DFT results

Calculations on an O atom (bonded to 1 In and 2 Ga; 3.03 Å from the defect) at an O vacancy (charge 0; the missing O was bonded to 2 In and 1 Ga; nearest metals In at 1.6 Å, Ga at 1.7 Å, In at 2.6 Å, In at 3.3 Å and In at 3.6 Å) in amorphous In-Ga oxide (In:Ga = 2:1) with DFT-r2SCAN (remark: not checked against measurements; a learned potential made the glass; with the core hole its sign may differ) yield an initial-state O 1s core-level binding energy shift relative to the O average in the defect-free film of 0.10 eV and a change in the atom's initial-state O 1s binding energy on introducing the defect of -0.10 eV.